According to r2SCAN, of the electrons alone, at long wavelengths, Ag2SiTe2Se (space group Cmc21) has a birefringence of 0.251 and a refractive index of 3.116.

According to r2SCANh, of the electrons alone, at long wavelengths, potassium pentavanadate (space group P31m, #157) has a birefringence of 0.427 and a refractive index of 1.950.

According to r2SCANh, of the electrons alone, at long wavelengths, Zr6Nb2O17 (space group C2, #5) has a birefringence of 0.064 and a refractive index of 2.300.

According to HSE06, on the structure from r2SCAN+U, of the electrons alone, at long wavelengths, Ba2CoSi2O7 (space group P-421m, #113) has a birefringence of 0.009 and a refractive index of 1.698.

At the r2SCAN, of the electrons alone, at long wavelengths level, Mg2HgS3 (space group Fdd2, #43) shows a birefringence of 0.013 and a refractive index of 2.203.

According to HSE06, of the electrons alone, at long wavelengths, Ca4Ta2O9 (space group P-3c1, #165) has a birefringence of 0.029 and a refractive index of 1.855.

At the r2SCAN, of the electrons alone, at long wavelengths level, SrGa2As2 (space group P2/m, #10) shows a birefringence of 0.134 and a refractive index of 3.403.

At the HSE06, of the electrons alone, at long wavelengths level, La2ZrO5 (space group Pnma) shows a birefringence of 0.022 and a refractive index of 1.996.

According to HSEsol, of the electrons alone, at long wavelengths, Zn2PN3 (space group Cmc21) has a birefringence of 0.013 and a refractive index of 2.183.

At the r2SCANh, of the electrons alone, at long wavelengths level, In2AlN3 (space group Cmc21, #36) shows a birefringence of 0.022 and a refractive index of 2.385.

According to r2SCANh, of the electrons alone, at long wavelengths, Na3GeTe3 (space group P21/c, #14) has a birefringence of 0.089 and a refractive index of 2.327.

At the r2SCAN, of the electrons alone, at long wavelengths level, ScInS3 (space group Cmc21, #36) shows a birefringence of 0.446 and a refractive index of 2.434.

According to HSE06, on the structure from r2SCAN, of the electrons alone, at long wavelengths, Na3Nb4O12 (space group P1, #1) has a birefringence of 0.265 and a refractive index of 2.188.

At the r2SCAN, of the electrons alone, at long wavelengths level, C-type gallium metaphosphate shows a birefringence of 0.016 and a refractive index of 1.625.

According to HSE06, of the electrons alone, at long wavelengths, ZnWO4 (space group P2/c) has a birefringence of 0.141 and a refractive index of 2.107. In experiments on it, the refractive index is 2.2.

At the HSE06, on the structure from r2SCAN+U, of the electrons alone, at long wavelengths level, strontium hexahydroxocuprate(II) (space group P21/c, #14) shows a birefringence of 0.034 and a refractive index of 1.712.

At the r2SCANh, of the electrons alone, at long wavelengths level, YIn(BO3)2 (space group R-3, #148) shows a birefringence of 0.082 and a refractive index of 1.782.

According to r2SCANh, of the electrons alone, at long wavelengths, zeolite ABW-type LiZnAsO4·H2O has a birefringence of 0.033 and a refractive index of 1.597.

According to r2SCANh, of the electrons alone, at long wavelengths, Zr3TiSn4O12 (space group Pm, #6) has a birefringence of 0.136 and a refractive index of 2.311.

According to r2SCAN0, of the electrons alone, at long wavelengths, Ba2GeO4 (space group Pnma) has a birefringence of 0.049 and a refractive index of 1.794. As measured, Ba2GeO4 (orthorhombic, Pnma) has a refractive index of 1.83 (at 589 nm, least principal value).

At the r2SCAN, of the electrons alone, at long wavelengths level, orthorhombic calcium hafnate shows a birefringence of 0.017 and a refractive index of 2.021.

According to r2SCAN, of the electrons alone, at long wavelengths, Sr3Al3Ge2SbO14 (space group P321, #150) has a birefringence of 0.011 and a refractive index of 1.748.

At the r2SCAN, of the electrons alone, at long wavelengths level, zinc thiogallate (space group P-42m, #111) shows a birefringence of 0.022 and a refractive index of 2.355.

At the HSE06, on the structure from r2SCAN, of the electrons alone, at long wavelengths level, Ca3VO6 (space group Cmc21, #36) shows a birefringence of 1.527 and a refractive index of 2.382.